{"formula": "InAu2Ni2", "sg": "P4/mbm", "xc": "r2SCAN meta-GGA", "field gradient Vzz (Au) [×10²¹ V/m²]": 18.6, "field gradient's asymmetry (Au)": 0.55}
{"formula": "ZrCrCa2O6", "sg": "P21/c", "xc": "r²SCAN + SOC", "magnetic anisotropy constant [MJ/m³]": 0.13, "magnetic anisotropy energy [meV per magnetic atom]": 0.096}
{"formula": "AgC2N3", "sg": "P3121", "case": "electrons", "xc": "r²SCAN + SOC", "highest power factor over relaxation time (300 K) [×10¹⁰ W/(m K² s)]": 8.0, "highest power factor over relaxation time (600 K) [×10¹⁰ W/(m K² s)]": 15, "highest power factor over relaxation time (900 K) [×10¹⁰ W/(m K² s)]": 22}
{"formula": "PbSe(110)/Bi4Si3O12(110) junction", "xc": "r²SCAN+rVV10 with HSE06 band edges", "remark": "this method missed its lab check", "conduction offset (film less substrate) [eV]": -1.83}